DFT results

r2SCAN-D4//ωB97X-D3(BJ) run on the gas-phase dissociative electron attachment e⁻ + InCl(NH2)2 → InCl(NH2)⁻ + NH2 (remark: not checked against measurements) finished: thermochemical threshold energy at 0 K = 0.28 eV
r2SCAN-D4//ωB97X-D3(BJ) run on gas-phase ion-pair dissociation e⁻ + AlHFCl → AlFCl⁺ + H⁻ + e⁻ (remark: not checked against measurements) finished: thermochemical threshold energy at 0 K = 11.08 eV
PBE0-D3(BJ)//ωB97X-D3(BJ) run on dissociative ionization of gaseous AsO(OH)2 into As(OH)2 + O⁺ + 2 e⁻ by electron impact (remark: not checked against measurements) finished: thermochemical threshold energy at 0 K = 17.39 eV
PBE0-D3(BJ)//ωB97X-D3(BJ) run on gas-phase ion-pair formation e⁻ + Sb(OMe)2 → Sb(OMe)⁻ + OCH3⁺ (rearranged) + e⁻ (remark: not checked against measurements) finished: thermochemical threshold energy at 0 K = 8.93 eV